First-principles data

[Stillinger-Weber (force field)] Hg4S3Te [#121]: volume = 27.0 Å3/atom
[DFT-PBEsol] Ni6BC2 [#189]: ρ = 8.388 g/cm3, nearest-neighbor distance averaged over all atoms = 1.988 Å, cell length a = 5.233 Å, unit-cell parameter c = 3.230 Å, ⟨dNN⟩ (C site, 9-fold coordination) = 2.160 Å
[DFT-r2SCAN] Mg5Cd3S8 [#16], -0.5% axial strain in the [100] direction: theoretical smallest direct gap = 2.990 eV
[DFT-PBE] WMoSi4 [#3], (001) plane strained biaxially by +3%, remaining dimensions unchanged (remark: doubtful: it includes the strain energy of another functional's geometry): E(ε) − E(0) = 9.436 meV atom⁻¹
[DFT-PBEsol] K2ZnC2O6 [R-3m] (remark: doubtful: the cell is unstable against strain in DFT): C11 = 154.4 GPa, C12 = 80.40 GPa, C13 = 33.85 GPa, C33 = 60.75 GPa, C44 = -2.57 GPa
[LAK] TiTaSi4 [#22], uniaxially strained by +4.5% along [100], zero transverse strain: average DOS within approximately ±0.2 eV of the Fermi level = 0.243 states/eV per atom
[PET-OMAD-S (machine-learned potential)] In [#191]: C11 = 70.12 GPa, C12 = 43.12 GPa, C13 = 14.08 GPa, C33 = 93.85 GPa, C44 = -11.70 GPa
[DFT-r2SCAN] WMo2 [#164], (0001) in-plane biaxial strain of -1%: lowest zone-centre optic mode frequency (negative when imaginary) = 188.2 cm-1
[DFT-HSE06] Ga2PAs [#115]: theoretical smallest direct gap = 1.703 eV; vs experiment: GaP0.5As0.5 (alloy, F-43m): smallest direct gap = 2.04 eV (polycrystal, 1e+17 carriers per cm³, 300 K, electroreflectance)
[optB88-vdW] TiHfCN [P4/mmm], +1.5% biaxial strain in the (001) plane, other dimensions held: average DOS within approximately ±0.2 eV of the Fermi level = 0.302 states/eV per atom, average band velocity magnitude at EF = 6.501 10⁵ m/s, E(ε) − E(0) = 10.42 meV atom⁻¹, average in-plane stress (tensile positive) = 9.669 GPa
[DFT-PBE] B2 TiRu [#221], (001) in-plane biaxial strain of -0.8% (remark: without LO-TO splitting): maximum zone-center phonon frequency (no LO-TO splitting) = 226 cm-1
[r2SCAN+rVV10] InS [#12], (001) in-plane biaxial strain of -1%: reciprocal of the direction-averaged inverse hole effective mass = 0.390 mₑ, E(ε) − E(0) = 1.127 meV atom⁻¹, average in-plane stress (tensile positive) = -0.754 GPa